{"formula": "In2SeS", "case": "sheet", "xc": "PBEsol", "remark": "doubtful", "ionization energy [eV]": 5.65}
{"formula": "GaS", "case": "sheet", "xc": "PBE+D3", "ionization energy [eV]": 6.30}
{"formula": "Sb₄SeTe₅", "case": "sheet", "xc": "RPBE", "ionization energy [eV]": 4.69}
{"formula": "CrOCl", "case": "sheet", "xc": "r2SCAN", "ionization energy [eV]": 6.47}
{"formula": "ZrSe₃", "case": "sheet, +0.8% equibiaxial in-plane strain", "xc": "LDA", "ionization energy [eV]": 5.43}
{"formula": "PbO", "case": "sheet, +0.5% biaxial strain in its plane", "xc": "LDA", "ionization energy [eV]": 4.98}
{"formula": "Sb₂Te₃", "case": "sheet", "xc": "PBEsol", "ionization energy [eV]": 4.95}
{"formula": "InGaSe2", "case": "sheet, +2% biaxial strain in its plane", "xc": "PBEsol", "ionization energy [eV]": 5.78}
{"formula": "BN", "case": "sheet", "xc": "HSE06@PBE", "ionization energy [eV]": 6.64}
{"formula": "AlGa₂Sb₃S₉", "case": "sheet", "xc": "r2SCAN", "remark": "doubtful", "ionization energy [eV]": 6.10}
{"formula": "BiSb3Se6", "case": "sheet, +2.25% biaxial strain in its plane", "xc": "revPBE", "ionization energy [eV]": 5.47}
{"formula": "HfSn₂S₅Se", "case": "sheet, -1.2% equibiaxial in-plane strain", "xc": "PBEsol", "ionization energy [eV]": 5.98}
{"formula": "VSeTe", "case": "sheet", "xc": "PBEsol", "ionization energy [eV]": 5.30}
{"formula": "SnGeO₂", "case": "sheet, uniaxial Δa/a_0 = +2.4%, with a the shortest lattice vector", "xc": "HSEsol", "ionization energy [eV]": 6.11}
{"formula": "MoTe2", "case": "sheet, +1.2% biaxial strain in its plane", "xc": "r2SCAN", "ionization energy [eV]": 5.13}
{"formula": "HfS₂", "case": "sheet, -1.5% equibiaxial in-plane strain", "xc": "PBEsol", "ionization energy [eV]": 6.10}
{"formula": "Sb8Se6Te5S", "case": "sheet", "xc": "PBE+D3(BJ)", "remark": "doubtful", "ionization energy [eV]": 4.41}
{"formula": "PbSe", "case": "sheet, +2% equibiaxial in-plane strain", "xc": "LDA", "ionization energy [eV]": 4.81}
{"formula": "Ge₂SSe", "case": "sheet, +2.4% equibiaxial in-plane strain", "xc": "PBE", "ionization energy [eV]": 5.02}
{"formula": "MoWS4", "case": "sheet", "xc": "LDA", "ionization energy [eV]": 6.05}
{"formula": "CsF", "case": "sheet, at the lattice parameters of TlF", "xc": "HSE06@PBE", "ionization energy [eV]": 5.71}
{"formula": "GeSb₂Se₄", "case": "sheet", "xc": "rev-vdW-DF2", "remark": "doubtful", "ionization energy [eV]": 5.97}
{"formula": "ZrHf₃S₈", "case": "sheet, at the lattice parameters of ZrPb₃S₈", "xc": "PBE+rVV10L", "ionization energy [eV]": 6.64}
{"formula": "CdZnCl₄", "case": "sheet", "xc": "LDA", "ionization energy [eV]": 8.11}
{"formula": "AlBP₂", "case": "sheet", "xc": "PBE0@PBE", "ionization energy [eV]": 5.98}
{"formula": "WSeTe", "case": "sheet", "xc": "PBE", "remark": "doubtful", "ionization energy [eV]": 4.58}
{"formula": "SnGeSe₄", "case": "sheet", "xc": "SCAN", "ionization energy [eV]": 5.99}
{"formula": "Mo2S3Se", "case": "sheet", "xc": "AM05", "remark": "doubtful", "ionization energy [eV]": 5.63}
{"formula": "Bi₂Te₃", "case": "sheet", "xc": "SCAN", "ionization energy [eV]": 5.52}
{"formula": "SnGeS₂", "case": "sheet, uniaxially strained in-plane by +1.5%, normal to a shortest lattice vector", "xc": "PBE", "ionization energy [eV]": 4.83}
{"formula": "W₂SeTe₃", "case": "sheet", "xc": "r2SCAN", "remark": "doubtful", "ionization energy [eV]": 4.78}
{"formula": "ZrSSe", "case": "sheet", "xc": "rSCAN", "remark": "doubtful", "ionization energy [eV]": 6.24}